tetragonal CuB2PS2 (No. 119); PBE; ρ_calc: 3.68 g/cm3; energy above the convex hull of competing phases: 81 meV/atom; cohesive energy E_c: 4.56 eV per atom
orthorhombic germanium difluoride (No. 19); r2SCAN; ρ_calc: 3.75 g/cm3; energy above the convex hull of competing phases: 12 meV/atom; cohesive energy E_c: 4.05 eV per atom [lab value: density = 3.64 g/cm³ (orthorhombic, 298 K), cohesive energy = 4.19 eV per atom (heats of formation)]
NaNb3Se6 (P-62m); r²SCAN+rVV10; ρ_calc: 5.05 g/cm3; energy above the convex hull of competing phases: 34 meV/atom; cohesive energy E_c: 4.84 eV per atom; density of states at the Fermi energy: 0.55 per eV per atom
monoclinic VPSO7 (No. 4); r²SCAN+rVV10; ρ_calc: 2.93 g/cm3; cohesive energy E_c: 5.22 eV per atom
rhombohedral scandium tribromide (No. 148); r²SCAN+D4; ρ_calc: 3.86 g/cm3; energy above the convex hull of competing phases: -341 meV/atom [lab value: density = 3.93 g/cm³]
Y4Zn2Bi3 (P63/mmc); r2SCAN; ρ_calc: 7.42 g/cm3; energy above the convex hull of competing phases: 41 meV/atom; cohesive energy E_c: 3.78 eV per atom; density of states at the Fermi energy: 0.26 per eV per atom
KCN (Pmmn); r2SCAN; ρ_calc: 1.60 g/cm3; energy above the convex hull of competing phases: 121 meV/atom; cohesive energy E_c: 4.79 eV per atom [lab value: KCN (cubic, Fm-3m): density = 1.52 g/cm³ (298 K)]
hexagonal lanthanum nitride (No. 194); PBE; ρ_calc: 5.88 g/cm3; energy above the convex hull of competing phases: 34 meV/atom; cohesive energy E_c: 6.01 eV per atom [lab value: LaN (Fm-3m): cohesive energy = 1205 kJ/mol (heats of formation); LaN (cubic, Fm-3m): density = 6.73 g/cm³ (298 K)]
tetragonal Y3Ni2BC4 (No. 107), NM calculation; r2SCAN; ρ_calc: 5.74 g/cm3; cohesive energy E_c: 6.25 eV per atom; density of states at the Fermi energy: 0.217 per eV per atom
ScOsSi (P-62m); r2SCAN; ρ_calc: 9.52 g/cm3; cohesive energy E_c: 6.49 eV per atom; density of states at the Fermi energy: 0.22 per eV per atom
perovskite manganese(II) titanate; r²SCAN+U; ρ_calc: 4.83 g/cm3; energy above the convex hull of competing phases: 51 meV/atom [lab value: MnTiO3 (pyrophanite, R-3): density = 4.54 g/cm³ (specific gravity of mineral)]
YAlO (P4/nmm); PBE; ρ_calc: 3.71 g/cm3; energy above the convex hull of competing phases: 182 meV/atom; cohesive energy E_c: 5.58 eV per atom; density of states at the Fermi energy: 0.38 per eV per atom
Hf2FePt (Fm-3m); r2SCAN; ρ_calc: 14.67 g/cm3; cohesive energy E_c: 6.36 eV per atom; density of states at the Fermi energy: 0.585 per eV per atom
NiP3O9 (P1); r2SCAN; ρ_calc: 2.53 g/cm3; cohesive energy E_c: 5.11 eV per atom
triclinic C6H4O4S2 (No. 1); r²SCAN+D4; ρ_calc: 1.75 g/cm3
Ag2PdBr4 (P21/c); r²SCAN+rVV10; ρ_calc: 6.19 g/cm3; energy above the convex hull of competing phases: 19 meV/atom; cohesive energy E_c: 2.79 eV per atom